Within DFT-PBE, the (010) surface of CoPdSi2 (P21/m) (6.6 Å film) is found to have a workfunction of 4.65 eV.

Within optB88-vdW, a thin (11-20)-oriented layer of WP (~10 Å thick, outermost P replaced by Sb) is found to have a workfunction of 4.59 eV.

Within PBE+D3(BJ), a two-dimensional crystal of NbSSe (P-3m1, no. 164) (4 layers thick) is found to have a workfunction of 5.60 eV.

A two-dimensional crystal of HfTiS2Se2 (Pm, no. 6) (2 layers thick) was studied in PBE+D3(BJ), where its workfunction equals 5.35 eV.

As measured, TiO (phase not stated) has a work function of 4.7 eV (photoemission spectroscopy). Within DFT (LDA), a (10-10) slab of TiO (P-62m, no. 189) (7.1 Å thin film) is found to have a workfunction of 3.80 eV.

A two-dimensional crystal of CdGeSe3 (R3m, no. 160) (2 layers thick) was studied in DFT-r2SCAN (remark: doubtful), where its workfunction equals 6.60 eV.

A (11-20) slab of ZrTiN2 (P-6m2, no. 187) (9.2 Å thin film) was studied in DFT (LDA), where its workfunction equals 3.81 eV.

In the lab, K (phase not stated) shows a work function of 2.3 eV (polycrystal or average over low-index faces). Within DFT-r2SCAN, a (10-10) slab of dhcp K (P63/mmc, no. 194) (16.3 Å thin film) is found to have a workfunction of 2.40 eV.